arsenic-doped ZnSe (F-43m) with a dopant concentration of 6.9×10²⁰ atoms/cm³ (3.12% of the selenium replaced), periodic array of neutral dopants, at the undoped r2SCAN lattice, no spin-orbit coupling; DFT (r2SCAN) (remark: not checked against measurements); number of valence-band holes per acceptor 1
lithium-doped ZnSe (F-43m) with a dopant concentration of 3.4×10²⁰ atoms/cm³ (1.56% of the zinc replaced), periodic array of neutral dopants, at the undoped r2SCAN lattice, no spin-orbit coupling; LAK on r2SCAN geometries (remark: not checked against measurements); number of valence-band holes per acceptor 1
magnesium-doped GaSb (F-43m) with a dopant concentration of 2.7×10²⁰ atoms/cm³ (1.56% of the gallium replaced), periodic array of neutral dopants, at the undoped r2SCAN+rVV10 lattice, no spin-orbit coupling; LAK on r2SCAN geometries (remark: not checked against measurements); number of valence-band holes per acceptor 1
InP (F-43m) with Ca on 3.12% of the In sites (6.1×10²⁰ cm⁻³), periodic array of neutral dopants, at the undoped r2SCAN+rVV10 lattice, no spin-orbit coupling; TASK on r2SCAN geometries (remark: not checked against measurements); number of valence-band holes per acceptor 1
zinc-doped GaP (F-43m) with a dopant concentration of 3.9×10²⁰ atoms/cm³ (1.56% of the gallium replaced), periodic array of neutral dopants, at the undoped r2SCAN lattice, no spin-orbit coupling; TASK on r2SCAN geometries (remark: not checked against measurements); number of valence-band holes per acceptor 1
sodium-doped CdTe (F-43m) with a dopant concentration of 9.0×10²⁰ atoms/cm³ (6.25% of the cadmium replaced), periodic array of neutral dopants, at the undoped r2SCAN+rVV10 lattice, no spin-orbit coupling; LAK on r2SCAN geometries (remark: not checked against measurements); number of valence-band holes per acceptor 1
Zn-substituted GaAlAs2 (P-4m2, 3.12% of Ga atoms replaced, dopant density 3.4×10²⁰ cm⁻³), ordered alloy, periodic array of neutral dopants, at the undoped r2SCAN lattice, no spin-orbit coupling; TASK on r2SCAN geometries (remark: not checked against measurements); number of valence-band holes per acceptor 1
3C-SiC (F-43m) with Be on 6.25% of the Si sites (3.0×10²¹ cm⁻³), periodic array of neutral dopants, at the undoped r2SCAN lattice, site symmetry -43m, no spin-orbit coupling; TASK on r2SCAN geometries (remark: not checked against measurements; another form is close in energy, and other methods may prefer it; one dopant per cell can't show mixed charge states); number of valence-band holes per acceptor 2
silicon-doped BAs (F-43m) with a dopant concentration of 5.7×10²⁰ atoms/cm³ (1.56% of the arsenic replaced), periodic array of neutral dopants, at the undoped r2SCAN lattice, no spin-orbit coupling; HSE06 on r2SCAN geometries (remark: not checked against measurements); number of valence-band holes per acceptor 1; theoretical host Eg without dopants 1.821 eV
zinc-doped AlSb (F-43m) with a dopant concentration of 5.4×10²⁰ atoms/cm³ (3.12% of the aluminum replaced), periodic array of neutral dopants, at the undoped r2SCAN+rVV10 lattice, no spin-orbit coupling; TASK on r2SCAN geometries (remark: not checked against measurements); number of valence-band holes per acceptor 1